ZrTiP2Cl2, sheet, +0.5% biaxial strain in its plane
functional: r²SCAN
remark: doubtful
ionization energy: 5.8 eV

AlSe, sheet, +1.5% uniaxial strain along a shortest lattice vector, other dimensions held
functional: GGA-PBEsol
ionization energy: 5.1 eV

Ge1 Sb2 Se1 Te3, sheet, biaxially strained in plane by -2.4%
functional: PW91
remark: doubtful
ionization energy: 4.7 eV

Ga1 In1 S1 Se1, sheet, uniaxial Δa/a<sub>0</sub> = +2%, with a the shortest lattice vector
functional: HSE03
remark: doubtful
ionization energy: 6.4 eV

vanadium(IV) sulfide (VS<sub>2</sub>), sheet
functional: MS2
ionization energy: 6.2 eV

Zr2Se3S, sheet
functional: GGA-PBE
ionization energy: 5.6 eV

Mo1 S3 Se1 W1, sheet
functional: DFT-LDA
remark: doubtful
ionization energy: 6.1 eV

hafnium(IV) selenide (HfSe<sub>2</sub>), sheet
functional: GGA-PBEsol
ionization energy: 6.3 eV